DFT results

A silicon atom occupying an yttrium lattice site complexed with a silicon atom occupying an yttrium lattice site (Si_Y–Si_Y) in bixbyite Y2O3 (charge +1, spin 1/2, on the Y site with 6 O at a mean 2.28 Å and the Y site with 6 O at a mean 2.28 Å, about C1 symmetry, nucleus: Y with 6 O at 2.17 to 2.56 Å, with the most spin) was studied in r2SCAN on HSE06 geometries (remark: hardly checked against measurements for such a metal; this charge is never the stable one; the orbital term is left out, and may be large; the isotropic part lacks core polarization), where its ⁸⁹Y isotropic hyperfine coupling constant equals -107 MHz and its ⁸⁹Y dipolar hyperfine coupling constant T (A∥ = A_iso + 2T) equals -3.14 MHz.